DFT results

Compound & Case & Method & Remark & Thermochemical threshold energy at 0 K [eV] \\
\hline
the gas-phase dissociative electron attachment e⁻ + HfCl(OMe) → HfCl + OCH3⁻ & - & ωB97M-V//ωB97X-D3(BJ) & not checked against measurements; the spin-orbit correction may lower a closed shell slightly too much & 3.85 \\
polar dissociation of an isolated CBr$_{3}$I molecule to CBr$_{3}$⁺ and I⁻ by electron impact & - & PBE0-D3(BJ)//ωB97X-D3(BJ) & not checked against measurements & 6.42 \\
gas-phase electron–SO$_{2}$(OH) collision process yielding the SO(OH)⁺ fragment ion, a neutral O atom and 2 free electrons & - & B2GP-PLYP-D3(BJ)//ωB97X-D3(BJ) & not checked against measurements & 12.47 \\
gas-phase dissociative ionization e⁻ + RhMe(CO)2 → Rh(CO)2⁺ + CH3 + 2 e⁻ & - & PBE0-D3(BJ)//ωB97X-D3(BJ) & not checked against measurements; a ground state's spin is unsure & 10.07 \\
gas-phase dissociative electron attachment e⁻ + InMe(OSiH3) → In(OSiH3)⁻ + CH3 & - & PBE0-D3(BJ)//ωB97X-D3(BJ) & not checked against measurements & 0.16 \\
the gas-phase dissociative ionization e⁻ + Ti(O)H → TiH + O⁺ + 2 e⁻ & - & PBE0-D3(BJ)//ωB97X-D3(BJ) & not checked against measurements & 20.58 \\
polar dissociation of an isolated InHFCl molecule to InHCl⁺ and F⁻ by electron impact & - & PBE0-D3(BJ)//ωB97X-D3(BJ) & not checked against measurements & 8.81 \\
the gas-phase ion-pair formation e⁻ + SnH2F → SnHF⁺ + H⁻ + e⁻ & - & ωB97M-V//ωB97X-D3(BJ) & not checked against measurements & 10.14 \\
gas-phase ion-pair formation e⁻ + B(SiMe3)Cl2 → B(SiMe3)Cl⁺ + Cl⁻ + e⁻ & - & ωB97M-V//ωB97X-D3(BJ) & not checked against measurements & 7.75 \\
gas-phase dissociative ionization e⁻ + RhCp(OH2) → Rh(OH2)⁺ + Cp + 2 e⁻ & - & ωB97M-V//ωB97X-D3(BJ) & not checked against measurements; a structure keeps a stray imaginary mode & 9.48 \\
gas-phase ion-pair formation e⁻ + CF3SO3H → CF3SO2⁺ (as loosely held pieces) + OH⁻ + e⁻ & parent molecule: trifluoromethanesulfonic acid & CCSD(T)//ωB97X-D3(BJ) & not checked against measurements & 11.42 \\
electron-induced loss of a singly charged hydrogen cation from gas-phase Co(O)H leaving neutral CoO and 2 free electrons & - & r2SCAN-D4//ωB97X-D3(BJ) & not checked against measurements & 16.14 \\
electron-induced loss of a singly charged oxygen cation from gas-phase VOF$_{2}$ leaving neutral VF$_{2}$ and 2 free electrons & - & B2GP-PLYP-D3(BJ)//ωB97X-D3(BJ) & not checked against measurements & 19.72 \\
electron-induced loss of a singly charged oxygen cation from gas-phase Al(O)H leaving neutral AlH and 2 free electrons & - & CCSD(T)//ωB97X-D3(BJ) & not checked against measurements & 18.72 \\
gas-phase dissociative electron attachment e⁻ + TiH(NHMe)3 → Ti(NHMe)3⁻ + H & - & PBE0-D3(BJ)//ωB97X-D3(BJ) & not checked against measurements; a ground state's spin is unsure & 2.70 \\
the gas-phase dissociative electron attachment e⁻ + SiF(OEt) → SiF⁻ + OEt & - & PBE0-D3(BJ)//ωB97X-D3(BJ) & not checked against measurements; a structure keeps a stray imaginary mode & 3.76 \\